Computed values

| compound | symmetry | system | method | remark | harmonic average of the effective mass of holes over crystal directions [mₑ] |
|---|---|---|---|---|---|
| CdMgZn2S4 | P-42m | - | vdW-DF | - | 0.460 |
| tetragonal Sr₂ZrTiO₆ | P4/mmm, No. 123 | (2+2) SL | PBEsol | doubtful | 1.351 |